Calculated properties

HSE06 gives GaKS2 [I-42d] a theoretical electronic band gap of 3.70 eV.
G₀W₀@r2SCAN gives CsSi [I41/acd] a theoretical G₀W₀ quasiparticle band gap of 2.09 eV.